Computed values

When AlB6LiTi (P6mm) is calculated with DFT (r2SCAN), the calculated density is 3.12 g/cm^3, the energy relative to competing phases is 68 meV per atom, the atomisation energy per atom is 5.67 eV/atom and the density of states at the Fermi level is 0.17 per eV per atom.